Calculated properties

Crystal, Symmetry, Case, Functional, Remark, Lattice thermal conductivity at 200 K [W/(m K)], Lattice thermal conductivity at 400 K [W/(m K)], Lattice thermal conductivity at 600 K [W/(m K)]
wurtzite AlN, P63mc, "H on N's site, neutral, H relaxed off the site, like an interstitial beside a vacancy, 1e20 defects/cm³, averaged over directions", r²SCAN + T-matrix and Boltzmann transport, this method missed its lab check, 191, 107, 78.0
MgO, "Fm-3m, No. 225", "substitutional C on the O site, q = -2, defect density 1×10²⁰ cm⁻³, without phonon-carrier scattering", HSE06 (partly with r²SCAN force constants) + T-matrix and Boltzmann transport, the same calculation in r2SCAN missed its lab check on dopants that give free carriers; the defect's scattering is probably a little low, 72.5, 34.6, 22.3
4H-SiC, -, "substitutional N on the C site, 4H structure, h site of the C sublattice, defect charge +1, 1 × 10^20 defects per cm³, scattering by free carriers omitted, mean over directions", r²SCAN + T-matrix and Boltzmann transport, this method missed its lab check on dopants that give free carriers; the defect's scattering is probably a little low, 883, 262, 152
diamond-cubic Ge, "Fd-3m, No. 227", "Se substitutional, charge state +1, 1 unpaired electron, free-carrier scattering neglected, defect concentration 1 × 10²⁰ cm⁻³", PBEsol (partly with r²SCAN force constants) + T-matrix and Boltzmann transport, "the same calculation in r2SCAN missed its lab check on dopants that give free carriers; leaves out scattering by the defect's spin or reorientation; from a small supercell, whose images affect the defect strongly; the host's gap nearly or wholly closes in this functional; sensitive to a small gap between the defect's levels", 49.9, 27.0, 18.2